Simulation summary

chalcopyrite LiAlTe2; HSE06; computed band gap Eg 3.12 eV
tetragonal Cs7Rb3Ag2Au8 (space group P4/mmm, #123), no spin; r2SCAN; computed band gap Eg 0.00 eV
orthorhombic TlAuTe2 (space group Cmcm, #63), no spin; r²SCAN+rVV10; computed band gap Eg 0.00 eV
cubic double perovskite NaBa2OsO6; HSE06; computed band gap Eg 1.12 eV
tetragonal BaAgInP2 (space group I-4m2, #119); HSE06; computed band gap Eg 0.72 eV
orthorhombic LaNbF8 (space group Cccm, #66); HSE06; computed band gap Eg 6.24 eV
tetragonal Ta4CoIr (space group I422, #97); r2SCAN; computed band gap Eg 0.00 eV
LaNi2SbO6 (space group P63/m); r²SCAN+rVV10; computed band gap Eg 2.97 eV
monoclinic SrAlTaO5 (space group C2/c, #15); HSE06; computed band gap Eg 5.90 eV
monoclinic ClF (space group Cm, #8); HSE06; computed band gap Eg 3.61 eV
monoclinic Th4Ni3Ir (space group Pm, #6), no spin; r2SCAN; computed band gap Eg 0.00 eV
tetragonal K2GeCl6 (space group I4/m, #87); HSEsol; computed band gap Eg 3.42 eV
monoclinic KFeCl4 (space group P2_1/c, #14); r²SCAN+U+rVV10; computed band gap Eg 2.08 eV
orthorhombic SrZr2SnS6 (space group Pmn2_1, #31), start: r²SCAN; GW (G₀W₀@r²SCAN); computed band gap Eg 2.01 eV
orthorhombic CaH(NH2) (space group Pnma, #62); GW (G₀W₀@r²SCAN); computed band gap Eg 6.33 eV
TlTaSe3 (space group Pnma); HSE06; computed band gap Eg 0.81 eV
rhombohedral MnAg5O2 (space group R-3m, #166); r2SCAN; computed band gap Eg 0.00 eV
rhombohedral Ti2Fe3Sb2 (space group R3m, #160); HSE06; computed band gap Eg 0.00 eV
RbCu2S2 (space group I4/m); r2SCAN; computed band gap Eg 0.00 eV
monoclinic LiFeO2 (space group C2/m, #12); r²SCAN+U; computed band gap Eg 2.22 eV
In2TiCl6 (space group Fm-3m); HSE06 with spin-orbit coupling; computed band gap Eg 2.23 eV
AuTe2Cl (space group Cmcm); HSE06; computed band gap Eg 0.30 eV
monoclinic Tl2Cd3(CN2)4 (space group C2/m, #12); HSE06; computed band gap Eg 2.41 eV
LaZnNTe (space group P4/nmm); HSE06; computed band gap Eg 0.00 eV